| formula | symmetry | functional | result |
|---|---|---|---|
| Mg4Sb2O9 | P-1 | r²SCAN + spin-orbit coupling | SOC-induced valence-band spin splitting 0.00 meV; α (VB spin splitting) 0.00 eV Å; spin-orbit-induced spin splitting in the conduction band 0.00 meV; k-linear conduction-band spin-splitting coefficient 0.00 eV Å |
| Sc6Bi2As | No. 189 | DFT-r2SCAN | shear modulus G 49.8 GPa; Young modulus 123 GPa; Poisson's ratio σ 0.24; mass per unit volume 6.14 g cm⁻³; bulk modulus 77.4 GPa; universal elastic anisotropy index 0.06 |